DFT results

Calculations on RhPtO₄ (Cmmm) with DFT-PBE (remark: doubtful: it includes the strain energy of another functional's geometry) yield an enthalpy of formation of -0.63 eV per atom.
With PBE+D3(BJ), we obtain for WReS₂Te₂ (Pm) an average spacing between neighboring layers of 6.858 angstrom.
Calculations on the (100) face of HfTiO₄ (I-4m2) (5.8 Å thick layer) with DFT-HSE06 yield a calculated E_g^dir of 4.501 eV.
Calculations on a freestanding sheet of AsN with DFT-HSE06 yield an electron affinity χ of 2.85 eV.